First-principles data

| Crystal | Space group | System | Theory | Result |
|---|---|---|---|---|
| C6H2B2Cl2Se4 | P-1 | -1% isotropic strain within the (001) plane | LDA | electron effective mass m* 1.34 m_0 |
| mercuric bromide | Cmc2_1 | at 3 gigapascals | optB88-vdW | lowest ω_opt(Γ) (< 0 if imaginary) 32.09 1/cm |